Q: What does PBEsol give for Cs1 Ir1 Se2 (P63/mmc) (remark: doubtful)?
A: The average high-frequency dielectric constant is 11.02 and the direction-averaged n(0) is 3.320.

Q: What does PBEsol give for Cs2CaI4 (I4/mmm) (+0.8% biaxial strain in the (001) plane)?
A: The average high-frequency dielectric constant is 3.221, the direction-averaged n(0) is 1.795 and the birefringence (ne − no) is -0.008.